Simulation summary

formula	symmetry	method	result
C5H3BrO2	Pna2_1, #33	r²SCAN+rVV10	valence-band separation E_v1 − E_v2 0.00 eV
LuGeTe3	P-31m, #162	r²SCAN+rVV10 shifted to the HSE06 gap	refractive index for 589 nm light polarised normal to the c axis 3.93; real part of the refractive index for E ∥ c at 589 nm 3.27